Simulation summary

According to LDA, BInN2 in Pmm2 (remark: doubtful: it includes the strain energy of another functional's geometry) has an energy of formation of -0.21 eV/atom.

At the r²SCAN level, CNNb2 in Amm2 (remark: doubtful: it includes the strain energy of another functional's geometry) shows an energy of formation of -0.94 eV/atom.

According to PBE, Ba4HfO6 in R-3c has an energy of formation of -2.85 eV/atom.

According to AM05, SrHfH6 in R-3m (remark: doubtful: it includes the strain energy of another functional's geometry) has an energy of formation of -0.35 eV/atom.

According to LDA, Ge2Ni3Zn3 in Pm (remark: doubtful: it includes the strain energy of another functional's geometry) has an energy of formation of -0.12 eV/atom.

According to PBEsol, GaO6Sr2Ta in I4/m has an energy of formation of -2.89 eV/atom.

According to PBE, Zr3TaC4 in R-3m has an energy of formation of -0.88 eV/atom.

According to r²SCAN, LuTlSeTe in R3m (remark: doubtful: it includes the strain energy of another functional's geometry) has an energy of formation of -1.35 eV/atom.

According to PBE+D3, In2PSb in P3m1 has an energy of formation of -0.15 eV/atom.

At the SevenNet-l3i5 (machine-learned potential) level, Bi3Th5 in P63/mcm shows an energy of formation of -0.44 eV/atom.

According to PBEsol, Sn3SiO8 in P2/m has an energy of formation of -1.92 eV/atom.

When Si2Ti (orthorhombic, Fddd) is measured, the formation enthalpy is -0.62 eV/atom. According to PET-MAD-S 1.6 (machine-learned potential), C49 Si2Ti has an energy of formation of -0.55 eV/atom.

According to r²SCAN, O9Pb3SnZr2 in Cmmm has an energy of formation of -2.35 eV/atom.

At the PBE level, N5Nb3Zr2 in R-3m shows an energy of formation of -1.27 eV/atom.

At the r²SCAN level, Cd2SnSiO6 in Fm-3m (remark: doubtful: it includes the strain energy of another functional's geometry) shows an energy of formation of -1.69 eV/atom.

According to revPBE, NbO6ScSr2 in P4/mmm (remark: doubtful: it includes the strain energy of another functional's geometry) has an energy of formation of -2.92 eV/atom.

At the RPBE level, Cl4Cs3Rb in Cmmm (remark: doubtful: it includes the strain energy of another functional's geometry) shows an energy of formation of -2.14 eV/atom.

Experiment gives CoAs (Pnma) a formation enthalpy of -13.6 kcal/mol (CoP type, 298 K). According to PBEsol, CoAs in Pnma (remark: doubtful: it includes the strain energy of another functional's geometry) has an energy of formation of -0.34 eV/atom.

According to PBE, Sn3Te8Zr in R-3m (remark: doubtful: it includes the strain energy of another functional's geometry) has an energy of formation of -0.23 eV/atom.

According to PBEsol, La2NiGeO6 in P4/mmm has an energy of formation of -2.47 eV/atom.

At the r²SCAN level, zinc-blende GeSi shows an energy of formation of 0.02 eV/atom.

At the PBE level, Co2MnNi2Pt2Ru in P4/mmm shows an energy of formation of -0.03 eV/atom.

According to r2SCAN+D3(BJ), AlB2N2P in P3m1 has an energy of formation of -0.71 eV/atom.

At the SevenNet-l3i5 (machine-learned potential) level, HfO8Si3 in C2 shows an energy of formation of -2.91 eV/atom.

At the PET-MAD-S 1.6 (machine-learned potential) level, GaSc5N6 in Amm2 shows an energy of formation of -1.80 eV/atom.

At the PET-OMat-S (machine-learned potential) level, Co6FeMn in P4/mmm shows an energy of formation of 0.04 eV/atom.

At the MACE-MPA-0 (machine-learned potential) level, In6PAs2Sb3 in Cm shows an energy of formation of -0.01 eV/atom.

At the MACE-MPA-0 (machine-learned potential) level, In3Te4 in Fd-3m shows an energy of formation of -0.30 eV/atom.

At the MACE-MPA-0 (machine-learned potential) level, Au3InO2 in Pmma (remark: doubtful: it relaxed to a cell whose proportions differ from the given one's by over 8%) shows an energy of formation of -0.20 eV/atom.

According to PBEsol, C5Ta2Zr3 in P-6m2 has an energy of formation of -0.20 eV/atom.

At the r²SCAN level, Ga4STe3 in Cmmm (remark: doubtful: it includes the strain energy of another functional's geometry) shows an energy of formation of -0.29 eV/atom.

According to r²SCAN, Al5P2As3 in Imm2 has an energy of formation of -0.67 eV/atom.